Computed values

| crystal | symmetry | functional | result |
|---|---|---|---|
| RhPdBe2 | #225 | GGA-PBEsol | density 8.89 g/cm³; states at Fermi level 0.24 per eV per atom |
| Ti3PtN | #221 | r²SCAN | density 8.62 g/cm³; energy above competing phases 18 meV/atom; cohesive energy 6.24 eV/atom; states at Fermi level 0.45 per eV per atom |
| Li2MgSe2 | #160 | r2SCAN+rVV10 | density 3.24 g/cm³; energy above competing phases 49 meV/atom; cohesive energy 3.48 eV/atom |
| TiW3O8 | #156 | r2SCAN+U | density 9.23 g/cm³ |